Calculated properties

| Formula | Space group | System | Method | Lowest temperature at which the thermally averaged structure changes symmetry on heating in MD with a DFT-corrected force field [K] |
|---|---|---|---|---|
| Ga₃Lu₅ | P6₃/mcm | temperature: 1200 | PET-MAD corrected by r2SCAN, by heating in classical dynamics | 112 |